crystal; symmetry; case; functional; remark; substitution energy [eV]
davemaoite (CaSiO3); No. 221; substitutional Rh on the Ca site, 1/8 substitution; optB88-vdW; doubtful: it includes the strain energy of another functional's geometry; 9.4